monoclinic hafnia [P21/c], (La_Hf–Si_Hf) defect complex, defect charge of -1 by r2SCAN (remark: such values missed their lab check) → initial-state O 1s binding-energy shift from the perfect crystal (one atom 1.4 Å from the defect's centre, the lower in value of 2 sorts there) 0.06 eV, initial-state O 1s binding-energy shift from the perfect crystal (one atom 1.4 Å from the defect's centre, the higher in value of 2 sorts there) 0.19 eV, initial-state O 1s binding-energy shift from the perfect crystal (one atom 2.4 Å from the defect's centre) 0.32 eV, initial-state O 1s binding-energy shift from the perfect crystal (one atom 2.7 Å from the defect's centre, the lower in value of 2 sorts there) -0.59 eV, initial-state O 1s binding-energy shift from the perfect crystal (one atom 2.7 Å from the defect's centre, the higher in value of 2 sorts there) -0.24 eV, initial-state O 1s binding-energy shift from the perfect crystal (one atom 3.0 Å from the defect's centre, the lower in value of 2 sorts there) -0.72 eV